Calculated properties

formula	symmetry	method	remark	formation enthalpy [eV atom⁻¹]
Ti2NbN3	I4/mmm	DFT (PBEsol)	-	-1.70
Sr3BaS4	Pm-3m	RPA@r2SCAN	-	-2.51
MoWS6	C2/m	revTPSS	doubtful: it includes the strain energy of another functional's geometry	-0.20
Sr2CdO3	Imm2	DFT (PBEsol)	-	-2.21
B5N4Sb	I-4	DFT (LDA)	-	-0.38
La6TlIn3	Pmm2	DFT (PBEsol)	-	-0.42
Mo2RuNi	Cmmm	DFT (r2SCAN)	-	0.05
NiAl4	R-3m	hybrid DFT (HSE06)	-	-0.20
In2Al3GaP6	P1	DFT (LDA)	doubtful: it includes the strain energy of another functional's geometry	-0.44
LiGeSb	P63mc	DFT (r2SCAN)	-	-0.21
Au2CdI4	I-42m	hybrid DFT (HSE06)	-	-0.40
TiCu5	Cmmm	DFT (r2SCAN)	-	0.01
K2CuAs	Cmcm	DFT (r2SCAN)	-	-0.46
CsAgBr2	P4/nmm	LDA+SOC	doubtful: it includes the strain energy of another functional's geometry	-1.25
In5P4As	Imm2	PET-OMAD-S (machine-learned potential)	-	-0.20
Ca2PtInN	P4/mmm	PET-OMat-S (machine-learned potential)	-	-0.55
Sr2C3	Pnnm	DFT (PBEsol)	-	-0.04
KPN2	Fd-3m	PET-MAD-S 1.6 (machine-learned potential)	-	-0.72
In4SeS3	Cm	r2SCAN+D3(BJ)	-	-0.73
Zr5TiN6	P-6m2	DFT (PBEsol)	-	-1.84
InGeSb	Cm	BEEF-vdW	-	0.19
Rh4GaAlSn2	Pmmm	DFT (r2SCAN)	-	-0.57
Sr2In2Si2PN5	P1	MACE-MPA-0+D3(BJ) (machine-learned potential)	-	-0.71
CaS3	Aea2	SOGGA	-	-1.01
Ge7S5SeTe	R3m	DFT (r2SCAN)	doubtful: it relaxed to a cell whose proportions differ from the given one's by over 8%	-0.15
RbAuSeSO8	P1	mBEEF	-	-1.19
LiYRhAs	F-43m	DFT (r2SCAN)	-	-0.88
CdMg4Se4Te	Imm2	DFT (PBEsol)	-	-1.02
YPd3P	I4mm	PET-OMAD-S (machine-learned potential)	-	-0.90
MoFe2Al	Fm-3m	PET-OMat-S (machine-learned potential)	not the ground state	-0.19
CuInSiTe4	I-4	DFT (LDA)	-	-0.13
Tl3In2P3S3	Pmm2	rSCAN	doubtful: it includes the strain energy of another functional's geometry	-0.18